DFT results

## CuBiSrS₃ in Cmcm
PBE+D3(BJ) results
remark: doubtful
hole effective mass mh* harmonically averaged over directions: 3.272 m₀

## La2MoN2O2 in P-6m2, at 5 GPa
DFT (PBEsol) results
remark: doubtful
near-EF spin polarization: -20.71 %

## ordered In₀.₅Ga₀.₅Sb in C222
PET-OMat-S (machine-learned potential) results
incompressibility: 48 GPa

## BaSnO2S in P4/mmm
PET-MAD-S 1.6 (machine-learned potential) results
mean atomic volume: 17.8 Å^3/atom

## CuBa₂TeO₆ in I4/m, constrained to the Sr₂CuTeO₆ lattice
DFT-LDA results
net magnetic moment μ: 0.06 Bohr magnetons per atom

## AlGaNAs in Pmm2, constrained to the GaAlNSb lattice
DFT (PBEsol) results
electronic density of states near the Fermi level (within about 0.2 eV): 0.273 states/eV per atom
mean Fermi velocity ⟨vF⟩: 7.416 10⁵ m/s

## PbZrBa₂O₆ in I4/m
r2SCAN meta-GGA results
mean clamped-ion dielectric constant: 4.796
direction-averaged n(0): 2.190
optical birefringence (extraordinary minus ordinary): 0.022

## SiC in P3m1
DFT (PBE) results
formation enthalpy: 0.49 eV/atom
observed: SiC (phase not stated): formation enthalpy -65.3 kJ/mol (298 K, marked uncertain)

## Al₃GaSc₂N₆ in Cm
DFT (PBE) results
mean atomic volume: 9.8 Å^3/atom

## TiNbN2 in P4/mmm
DFT-LDA results
remark: doubtful
mean Fermi velocity ⟨vF⟩: 7.443 10⁵ m/s

## MgNaSb in P4/nmm, -3.6% biaxial strain in (001), no Poisson relaxation
DFT (PBE) results
remark: doubtful
mean clamped-ion dielectric constant: 9.417
direction-averaged n(0): 3.069

## MoTiN in P3m1
PW91 results
electronic density of states near the Fermi level (within about 0.2 eV): 0.403 states/eV per atom
mean Fermi velocity ⟨vF⟩: 4.930 10⁵ m/s

## SnTiSi₂O₈ in P4̄m2
rigid-ion Morse (force field) results
incompressibility: 103 GPa

## Mn₂SrF₁₀ in Pc
r2SCAN meta-GGA results
net magnetic moment μ: 0.46 Bohr magnetons per atom

## Ta₂Sr₂O₇ in Fd3̄m, constrained to the Ca₂Ta₂O₇ lattice
DFT (PBE) results
average electron effective mass: 0.71 m₀

## hexagonal FeTe, uniaxial strain ε = -0.5% along [0001]
DFT (PBEsol) results
remark: doubtful
average strain perpendicular to the loading direction: 0.135 %

## Sr2HfRuO6 in C2/m
DFT (PBEsol) results
remark: doubtful
highest spin magnetic moment among all atomic sites: 1.381 Bohr magnetons

## AlCuSiSe₄ in Aem2
DFT (PBE) results
electronic density of states near the Fermi level (within about 0.4 eV): 0.201 states/eV per atom
relative energy E_rel (reference: I4̄ ordering): 102.7 meV atom⁻¹

## AgAuCd2Bi2 in R3m, -1% biaxial strain in the (0001) plane
WC results
electronic density of states near the Fermi level (within about 0.2 eV): 0.359 states/eV per atom

## CuMnTe₂ in P3̄m1, under +4.5% shear between [112̄0] and [0001]
DFT-LDA results
electronic density of states near the Fermi level (within about 0.2 eV): 0.668 states/eV per atom
mean Fermi velocity ⟨vF⟩: 3.850 10⁵ m/s
near-EF spin polarization: -12.20 %
highest spin magnetic moment among all atomic sites: 3.674 Bohr magnetons

## thiospinel Ti₂CuS₄ in Fd3̄m
DFT (PBE) results
formation enthalpy: -1.17 eV/atom

## ScInN2 in P4/mmm, -1% uniaxial strain along [001]
HSEsol results
calculated band-gap energy: 1.73 eV

## ordered WSe₁.₅Te₀.₅, sheet, in-plane uniaxial ε = -3%, ⊥ shortest lattice translation
HSE06@PBE results
remark: doubtful
ionization potential: 5.28 eV

## tetragonal BiOBr, uniaxial strain ε = +1.5% along [100]
DFT-LDA results
energy difference ΔE with respect to the unstrained lattice: 1.175 meV atom⁻¹
uniaxial stress (tension positive): 1.296 GPa